Within r²SCAN+rVV10, the ligand transfer F* + Al(CH3)3 → CH3* + AlF(CH3)2, which hands CH3 to a top Hf atom (originally bonded to 5 F and 3 O) on m-HfO2(-111) fluorinated to 18.3 F per nm² (1.31 nm^2 surface supercell) (remark: the starting site has a lower form; the surface is metastable, as it has a lower form) is found to have a new C–Hf bond length in the product of 2.19 Å.

Within r²SCAN+rVV10, the ligand transfer F* + B(CH3)3 → CH3* + BF(CH3)2, which hands CH3 to a top Hf atom (originally bonded to 6 F) on (100) HfF4 (1.52 nm^2 surface supercell) is found to have a new C–Hf bond length in the product of 2.16 Å.